Co-Ni-Pt compound Co2NiPt3 (No. 65) by r2SCAN → log moment slope with log volume 0.42, hydrostatic bulk modulus 227 GPa
Zr-Rh-Pt compound Zr2RhPt (No. 38) by r2SCAN → field gradient Vzz (Rh) 6.50 ×10²¹ V/m², field gradient's asymmetry (Rh) 0.40